Simulation summary

Compound	Symmetry	System	Theory	Result
inverse spinel Mg2TiO4	Imma	-	DFT-PBEsol	theoretical smallest direct gap 2.699 eV
Ca3Sc2O6	I4/mmm	using the Sr3Sc2O6 cell parameters	DFT-HSE06	theoretical smallest direct gap 4.134 eV
Ba2SrWO6	C2/m	+0.75% biaxial strain in the (010) plane	DFT-HSE06	theoretical smallest direct gap 4.453 eV; ΔE vs. the undeformed cell 0.908 meV atom⁻¹; mean in-plane normal stress in the tension-positive convention 1.437 GPa
Cd5ZnSSe5	P3m1	-	PBE0-1/3	theoretical smallest direct gap 2.794 eV
Ag2CaI4	C2/m	-	DFT-r2SCAN	theoretical smallest direct gap 2.633 eV
CFN	Pmmn	at 1.5 gigapascals	DD-r2SCANH	theoretical smallest direct gap 10.26 eV
Pb2Sn2HgS5	Cm	+0.5% biaxial strain in the (001) plane	GLLB-SC	theoretical smallest direct gap 1.248 eV
Ca2Nb2O7	C2/m	-	SCAN	theoretical smallest direct gap 4.711 eV
cubic double perovskite Ba2UZnO6	-	+4.5% biaxial strain parallel to (001), zero out-of-plane strain	PBEsol+SOC	theoretical smallest direct gap 1.510 eV
cotunnite-type MgH2	-	-	TPSSh	theoretical smallest direct gap 4.450 eV
Ga2SeSTe	Cc	-	B1WC	theoretical smallest direct gap 2.844 eV; median energy of optical transitions 5.966 eV
CsLiZrF6	P312	-	evGW0@r2SCAN	theoretical smallest direct gap 11.08 eV